compound  case  method  remark  result
C49-TiSi<sub>2</sub>(010)/Si<sub>0.5</sub>Ge<sub>0.5</sub>(001) interface with N substituted for Ge or Si  areal density 1.62 × 10¹⁴ cm⁻²  HSE  another sort of site lies lower; an idealized interface; the same calculation in r2SCAN failed its lab check  energy at the Ge site in bulk Si<sub>0.5</sub>Ge<sub>0.5</sub> relative to the main interface site 2.44 eV; energy to move the dopant from the main interface site to the Si site in the third atomic layer of Si<sub>0.5</sub>Ge<sub>0.5</sub> 0.88 eV; interfacial interstitial energy relative to the main interface site -0.72 eV; ΔE (Si-substitutional, 1st atomic layer of C49-TiSi<sub>2</sub>, vs. main interface site) 0.00 eV; E<sub>bulk</sub> − E<sub>interface</sub> for a substitutional dopant on the Si site of C49-TiSi<sub>2</sub>, with E<sub>interface</sub> taken at the main interface site 2.35 eV
Cu(111) on NbN(110) (rock salt structure)  -  r2SCAN+rVV10  -  equilibrium interface separation d<sub>eq</sub> 2.16 Å
a-SiO<sub>2</sub> covered by Hf<sub>3</sub>W  -  r2SCAN with HSE06 band edges  a learned potential made the glass; doubtful  p-type barrier height 5.576 eV
defect chalcopyrite ZnIn<sub>2</sub>Se<sub>4</sub>(100)/tetragonal CdGeAs<sub>2</sub>(100) heterointerface  -  r2SCAN+rVV10 with HSE06 band edges  -  band offset VBM(film) − VBM(substrate) -0.86 eV; band offset CBM(film) − CBM(substrate) 0.50 eV
P42/mmc PtS(101) on Fm-3m PbSe(100)  -  r2SCAN+rVV10 with HSE06 band edges  -  band offset VBM(film) − VBM(substrate) -0.60 eV
Pd5B2 on AlGaN2(0001)  -  r2SCAN with HSE06 band edges  this method failed its lab check  n-type barrier height 2.07 eV; p-type barrier height 2.12 eV
hexagonal WC(10-10)/orthorhombic PdP<sub>2</sub>O<sub>6</sub>(010)  -  r2SCAN+rVV10  -  minimum distance across the interface d<sub>min</sub> 2.31 Å
junction between CdS and Cd<sub>0.4375</sub>Mg<sub>0.5625</sub>S<sub>0.4375</sub>Se<sub>0.5625</sub>, pseudomorphic on InP(110)  -  HSE06 + SOC  -  band offset CBM(second layer) − CBM(first layer) 0.612 eV; band offset VBM(first layer) − VBM(second layer) 0.039 eV; calculated band gap of the first layer 2.087 eV; calculated band gap of the second layer 2.737 eV
tetragonal PbTiO<sub>3</sub>(100) contacted by tetragonal PdHg(110)  -  r2SCAN+rVV10 with HSE06 band edges  this method failed a lab check: a barrier's change between two metals on one substrate  n-type barrier height 0.42 eV; p-type barrier height 2.44 eV
a-Ti<sub>0.8</sub>Hf<sub>0.2</sub>O<sub>2</sub>/4H-SiC  -  r2SCAN with hybrid band edges  a learned potential made the glass  valence band discontinuity (barrier for holes from the semiconductor into the insulator) 2.017 eV
cubic SiGe(110)/hexagonal MoS<sub>2</sub>(0001) heterointerface  -  r2SCAN+rVV10 with HSE06 band edges  -  band offset VBM(film) − VBM(substrate) 0.42 eV; band offset CBM(film) − CBM(substrate) -0.02 eV
tetragonal LaCuOSe(100)/orthorhombic LaAsTe(001)  -  r2SCAN+rVV10  -  ideal work of separation 1.02 J/m²; minimum distance across the interface d<sub>min</sub> 2.27 Å; dipole potential step across the interface -0.66 eV